First-principles data

Ca2GaSn (space group Amm2) by DFT-r2SCAN -> average DOS within approximately ±0.2 eV of the Fermi level 0.269 states/eV per atom, avg. Fermi velocity v$_F$ 4.954 10⁵ m/s